compound, symmetry, case, functional, result
Na5AuBr3Cl, "Cm, no. 8", -, SOGGA, cell volume per atom 25.0 Å³ per atom
RuNi5, "Pmmn, no. 59", -, r2SCAN+rVV10, net magnetization 0.93 μB per atom
ordered CoGa0.75Al0.25(110) slab, "P4/mmm, no. 123", 8.0 Å film, DFT (PBEsol), density of states N(E) averaged over approximately EF ± 0.2 eV 0.804 states/eV per atom
Fr5HF4, "I4/m, no. 87", -, PET-MAD-S 1.6 (machine-learned potential), cell volume per atom 30.2 Å³ per atom
MgPb4Se5, "C2/m, no. 12", -, r2SCAN meta-GGA, cell volume per atom 27.7 Å³ per atom
Y3Au2Ga, "P4/mmm, no. 123", -, HSE06 hybrid DFT, density of states N(E) averaged over approximately EF ± 0.4 eV 0.454 states/eV per atom
zircon-type GdVO4(100) slab, -, 7.2 Å film, DFT (PBEsol), ionization energy 7.28 eV
Y6As2PS3, "P-1, no. 2", "substitutional Br on the S site (site 2 of 2), 1 in 9", DFT (PBEsol), density of states N(E) averaged over approximately EF ± 0.4 eV 0.328 states/eV per atom